Simulation summary

formula; case; method; remark; electron barrier (interface that the polarization points away from) [eV]; electron barrier (interface that the polarization points toward) [eV]; hole barrier (interface that the polarization points away from) [eV]; hole barrier (interface that the polarization points toward) [eV]
zero-bias MIM junction of FE Hf0.5Zr0.5O2(001) (Pca2_1) with Re(0001) on both sides; ordered alloy, 8 cation layers thick, Re (hcp) strained to the film's in-plane lattice, single-domain state, abrupt interfaces, polarization zero at cubic fluorite; HSE06 band edges on the r2SCAN+rVV10 line-up; "this method missed its lab check; the electrode is strained by up to 5.5%"; 2.09; 2.69; 3.70; 3.11
zero-bias MIM junction of FE Hf0.5Zr0.5O2(111) (Pca2_1) with Ru(0001) on both sides; 6 cation planes thick, ordered alloy, hcp Ru strained to fit the film, abrupt single-domain model, polarization counted from cubic fluorite, with 1/2 O added and 1/2 H added for each outermost cation at its top interface, polarized away from the top interface; PBEsol with a finer k-mesh on r2SCAN+rVV10 geometries; the same calculation in HSE06 missed its lab check; 2.01; 1.79; 2.01; 2.23
zero-bias MIM junction of FE Hf0.5Zr0.5O2(001) (Pca2_1) with Rh(111) on both sides; single-domain ordered-alloy film of 8 cation layers, abrupt interfaces, fcc-Rh coherently strained to the film, cubic fluorite as the polarization reference; r2SCAN+rVV10; "the same calculation in HSE06 missed its lab check; the electrode is strained by up to 5.4%"; 2.34; 2.59; 2.28; 2.03
Pt(001)/P4mm-PbTiO3(001)/Pt(001) junction in short circuit; 17 cation planes thick, ending in TiO2, fcc Pt strained to fit the film, abrupt single-domain model, with Zr in place of all the outermost cations at its top interface, polarized away from the top interface; r2SCAN+rVV10; the same calculation in HSE06 missed its lab check; 0.51; 0.54; 1.54; 1.50
shorted thin-film capacitor of wurtzite-structured GaN(0001) with O-terminated RuO2(101) as top and bottom electrodes; single-domain film, 8 cation layers, strained rutile RuO2 contacts lattice-matched to the film; spin-polarized r2SCAN+rVV10 on geometries relaxed without spin; "the same calculation in HSE06 missed its lab check; the electrode is strained by up to 5.2%; an electrode reconstructed; an interface reacted; in GaN, electron barriers came out too high and hole barriers too low"; 1.64; 0.82; 0.71; 1.53
zero-bias MIM junction of FE Hf0.5Zr0.5O2(001) (Pca2_1) with Mo(110) on both sides; 8-cation-layer monodomain film, cation-ordered, biaxially strained by +2%, sharp interfaces, bcc Mo electrodes strained to the film lattice, P referenced to cubic fluorite; PBEsol on r2SCAN+rVV10 geometries; the same calculation in HSE06 missed its lab check; 1.30; 1.22; 2.71; 2.80
a shorted capacitor of wurtzite AlN (0001) between Pd(110) electrodes; 8 cation planes thick, fcc Pd strained to fit the film, abrupt single-domain model; RPBE on r2SCAN+rVV10 geometries; the same calculation in HSE06 missed its lab check; 3.35; 2.53; 0.96; 1.78
a shorted capacitor of wurtzite Al0.86Sc0.14N (0001) between Mo(111) electrodes; 8 cation planes thick, ordered alloy with zigzag chains of the rarer cation, bcc Mo strained to fit the film, abrupt single-domain model; LDA on r2SCAN+rVV10 geometries; "the same calculation in HSE06 missed its lab check; the electrode is strained by up to 5.8%"; 1.38; 1.13; 1.94; 2.19
Rh(001)/P4mm-PbTiO3(001)/Rh(001) junction in short circuit; 17 cation planes thick, ending in TiO2, fcc Rh strained to fit the film, abrupt single-domain model; HSE06 band edges on the r2SCAN+rVV10 line-up; "this method missed its lab check; carriers spilled into the film in r2SCAN+rVV10, so barriers and fields reflect a pinned band edge, not the interface"; 1.14; 0.11; 1.75; 2.78
a shorted capacitor of wurtzite AlN (0001) between Ti-ended TiC(111) electrodes; 8 cation planes thick, rock-salt TiC strained to fit the film, abrupt single-domain model; self-consistent HSE06 on r2SCAN+rVV10 geometries; "the same calculation in HSE06 missed its lab check; a hybrid is unreliable in the metal"; 2.15; 3.06; 3.54; 2.64
Al(111)/wz-Al0.67Sc0.33N(0001)/Al(111) heterostructure under short-circuit conditions; 8 cation planes thick, ordered alloy with zigzag chains of the rarer cation, fcc Al strained to fit the film, abrupt single-domain model, with 2/3 N added for each outermost cation at its top interface, polarized away from the top interface; LDA on r2SCAN+rVV10 geometries; "the same calculation in HSE06 missed its lab check; an electrode reconstructed"; 0.65; 0.72; 2.10; 2.03
shorted thin-film capacitor of wurtzite-structured AlN(0001) with N-terminated NbN(111) as top and bottom electrodes; single-domain film of 8 cation layers, sharp interfaces, rocksalt NbN electrodes strained to the film lattice; RPBE on r2SCAN+rVV10 geometries; "the same calculation in HSE06 missed its lab check; an electrode reconstructed"; 3.74; 2.88; 0.56; 1.43
MFM capacitor at V = 0 (film: Pca21 ZrO2 (001), both electrodes: TaC (111) with Ta termination); 8 cation layers, rock-salt TaC strained to match the film, abrupt interfaces, single domain, polarization referenced to cubic fluorite; PBEsol with a finer k-mesh on r2SCAN+rVV10 geometries; the same calculation in HSE06 missed its lab check; 0.77; 1.29; 3.09; 2.57
Cu(001)/P4mm-PbZr0.5Ti0.5O3(001)/Cu(001) junction in short circuit; 17 cation planes thick, ending in PbO, ordered alloy, fcc Cu strained to fit the film, single domain; LDA on r2SCAN+rVV10 geometries; "the same calculation in HSE06 missed its lab check; an interface reacted"; 0.85; 0.70; 1.48; 1.63
CoSi2(110)/w-AlN(0001)/CoSi2(110) heterostructure under short-circuit boundary conditions; monodomain film of 8 cation layers, CoSi2 in the fluorite structure strained to match it, abrupt interfaces; PBEsol with a finer k-mesh on r2SCAN+rVV10 geometries; the same calculation in HSE06 missed its lab check; 1.36; 2.38; 2.89; 1.87
t-PbTiO3(001) (space group P4mm) between TiN(001) electrodes in short circuit; 17 cation planes thick, ending in TiO2, rock-salt TiN strained to fit the film, abrupt single-domain model; r2SCAN+rVV10; "the same calculation in HSE06 missed its lab check; the electrode is strained by up to 8.1%; sensitive to the k-mesh; carriers spilled into the film in r2SCAN+rVV10, so barriers and fields reflect a pinned band edge, not the interface"; -0.02; -0.41; 1.96; 2.35
a shorted capacitor of polar (Pca21) Hf0.5Zr0.5O2 (001) between Ti-ended TiN(111) electrodes; 8 cation planes thick, ordered alloy, rock-salt TiN strained to fit the film, abrupt single-domain model, polarization counted from cubic fluorite, with 1/2 F added for each outermost cation at its top interface, polarized away from the top interface; TASK on r2SCAN+rVV10 geometries; the same calculation in HSE06 missed its lab check; 0.72; 0.62; 4.60; 4.70
MFM capacitor at V = 0 (film: Pca21 Hf0.5Zr0.5O2 (001), both electrodes: ZrB2 (0001) with Zr termination); 8-cation-plane slab with ordered cations, ZrB2 in the AlB2 structure epitaxially strained to the slab, atomically abrupt contacts, no domain walls, zero of polarization at cubic fluorite; RPBE on r2SCAN+rVV10 geometries; "the same calculation in HSE06 missed its lab check; the film became distorted at an interface"; 0.79; 0.42; 3.35; 3.72
shorted thin-film capacitor of wurtzite-structured Al0.67Sc0.33N(0001) with Ti-terminated TiN(111) as top and bottom electrodes; ferroelectric: 6 cation layers, single domain, ordering: zigzag minority-cation chains, electrodes: rock-salt TiN strained to the ferroelectric, interfaces: abrupt; RPBE on r2SCAN+rVV10 geometries; "the same calculation in HSE06 missed its lab check; the electrode is strained by up to 5.6%; the film is so thin that its interfaces distort its middle"; 0.31; 1.62; 2.60; 1.29
MFM capacitor at V = 0 (film: Pca21 HfO2 (111), both electrodes: WN (0001) with N termination); 6 cation layers thick, NiAs-type WN strained to match the film, abrupt interfaces, single domain, polarization referenced to cubic fluorite; HSE06 band edges on the r2SCAN+rVV10 line-up; "this method missed its lab check; the electrode is strained by up to 5.0%; an electrode reconstructed"; 2.50; 3.36; 3.61; 2.75
a shorted capacitor of wurtzite Al0.67Sc0.33N (0001) between Pt(111) electrodes; 8 cation planes thick, ordered alloy with zigzag chains of the rarer cation, fcc Pt strained to fit the film, abrupt single-domain model, with 1/3 N removed and 1/3 O added for each outermost cation at its top interface, polarized toward the top interface; RPBE on r2SCAN+rVV10 geometries; the same calculation in HSE06 missed its lab check; 1.59; 1.29; 1.29; 1.59
zero-bias MIM junction of FE HfO2(001) (Pca2_1) with Ru(0001) on both sides; thickness 8 cation layers, hcp-Ru strained to the film's in-plane lattice, single domain, abrupt interfaces, cubic fluorite as the polarization reference; HSE06 band edges on the r2SCAN+rVV10 line-up; "this method missed its lab check; the electrode is strained by up to 6.4%"; 2.91; 3.13; 3.26; 3.04
Ir(110)/wz-Al0.67Sc0.33N(0001)/Ir(110) heterostructure under short-circuit conditions; monodomain ferroelectric 8 cation layers thick, fcc Ir strained to be commensurate with it, less abundant cation ordered into zigzag chains, sharp interfaces; RPBE on r2SCAN+rVV10 geometries; the same calculation in HSE06 missed its lab check; 1.60; 1.00; 1.20; 1.79
tetragonal (P4mm) PbTiO3(001) sandwiched between SrO-terminated SrNbO3(001) electrodes under short-circuit conditions; tFE = 17 cation layers, TiO2-terminated, cubic perovskite SrNbO3 strained to the FE lattice, sharp interfaces, single domain; RPBE on r2SCAN+rVV10 geometries; "the same calculation in HSE06 missed its lab check; sensitive to the k-mesh; carriers spilled into the film in r2SCAN+rVV10, so barriers and fields reflect a pinned band edge, not the interface"; -0.02; -0.55; 1.67; 2.19